DFT results

lead tin titanium oxide (Pb₂SnTiO₆) (P4mm) by DFT (PBE) → elastic stiffness c44 17.27 GPa, Poisson's ratio from the Hill-averaged bulk and shear moduli 0.316, aggregate compressional wave velocity V_P 3.800 km s⁻¹, polycrystalline shear wave velocity 1.972 km s⁻¹, θ_D^el 268.2 K, reciprocal of the direction-averaged inverse hole effective mass 0.705 mₑ
Ge2Si (P3m1), +1% uniaxial strain along [11-20] by DFT (r2SCAN) → strain energy 0.991 meV/atom, stress along the uniaxial loading direction (positive for tension) 1.598 GPa